DFT (LDA) predicts that TiMo3CN3 [No. 156] (sheared by +1.12% between the [1-100] and [0001] axes) has a DOS within ~0.2 eV of EF of 0.303 states/eV per atom, an E(ε) − E(0) of 1.013 meV/atom and a shear component of the stress tensor of 2.940 GPa.
PBE+D3(BJ) gives CdSbSnI [No. 59] (under 2 GPa) a longest Sn bond length in the first coordination shell of 3.402 Å and a relative change in volume ΔV/V0 of -5.221 %.
DFT-PBE predicts that intermetallic Mn2NiMgAl4 [No. 47] has a calculated density of 4.436 g/cc, a nearest-neighbor distance averaged over all atoms of 2.609 Å, a lattice constant a of 2.828 Å, a unit cell dimension b of 5.636 Å, a cell length c of 7.064 Å and a mean distance d_avg of the 12 nearest atoms from the Mg site of 2.796 Å.
DFT-PBEsol predicts that a two-dimensional (2D) nanosheet of GeSe (+3% uniaxial strain along the shortest lattice vector, other dimensions fixed) (remark: doubtful) has a reciprocal of the direction-averaged inverse hole effective mass of 0.156 m_0.
DFT-PBE predicts that Co3Pd2Ni3 [Pm] (+2% biaxial strain in the (001) plane) has a cell volume per atom of 12.5 Å3/atom.
MACE-MPA-0 (machine-learned potential) gives HfNb3C2N2 [No. 187] a G_VRH of 137.0 GPa, an isotropic Young's modulus in the Voigt–Reuss–Hill (VRH) scheme of 356.7 GPa, an elastic stiffness coefficient c11 of 510.8 GPa, an elastic stiffness coefficient c12 of 211.9 GPa, an elastic stiffness coefficient c13 of 205.5 GPa and an elastic stiffness coefficient c33 of 438.1 GPa.
DFT-PBE gives ScSb3Se2Te4 [Pm] a reciprocal of the direction-averaged inverse hole effective mass of 0.134 m_0.
DFT-PBE predicts that SnSe2 (tin selenide) [No. 122] (constrained to the GeSe2 lattice) has a calculated min. direct gap of 1.107 eV. Experiment gives unstrained SnSe2 (CdI2 type, P-3m1) a smallest direct gap of 1.97 eV (single crystal, 77 K, allowed direct transitions, optical absorption edge).